DFT results

compound & symmetry & case & functional & remark & principal ¹⁴N hyperfine value (smallest in size) [MHz] & principal ¹⁴N hyperfine value (middle in size) [MHz] & principal ¹⁴N hyperfine value (largest in size) [MHz] & core-polarization part of the isotropic ¹⁴N hyperfine coupling [MHz] \\
\hline
wurtzite GaN & P63mc & As on N's site next to Ca on Ga's site, charge +2, spin 1/2, about C1 symmetry, nucleus: N with 3 Ga at 1.89 to 1.94 Å and 1 Ca at 2.17 Å, 3.13 Å from the atom with the most spin & HSE06 & - & 4.63 & 4.69 & 17.4 & -4.19 \\
wurtzite AlN & P63mc & Ge on Al's site next to interstitial H, charge +1, spin 1/2, about Cs symmetry, nucleus: N with 4 Al at 1.87 to 1.90 Å, 2.32 Å from the atom with the most spin & HSE06 & this charge is never the stable one & 5.55 & 5.62 & 14.9 & -2.79 \\
c-BN & - & complex of a substitutional Si impurity at the B site and a N vacancy, charge +1, spin 1/2, about Cs symmetry, nucleus: N with 4 B at 1.52 to 1.56 Å, 1.52 Å from the atom with the most spin, mean of 2 alike & HSE06 & - & 7.71 & 7.76 & 14.5 & -1.66 \\
beta-N₄Si₃ & - & complex of a substitutional Al impurity at the Si site and a substitutional Al impurity at the Si site, charge -1, spin 1/2, about Cs symmetry, nucleus: N with 3 Si at 1.74 to 1.75 Å, 2.84 Å from the atom with the most spin, mean of 2 alike & HSE06 & - & 1.35 & 1.36 & 14.9 & -4.34 \\
m-HfO₂ & - & complex of a substitutional Mg impurity at the Hf site and a substitutional N impurity at the O site, charge 0, spin 1/2, on the O site with 3 Hf at a mean 2.08 Å, about C1 symmetry, nucleus: N with 1 O at 1.37 Å, 2 Hf at 2.21 to 2.24 Å and 1 Mg at 2.37 Å, part of the defect and with the most spin & HSE06 & - & -5.20 & -7.55 & 104 & -36.6 \\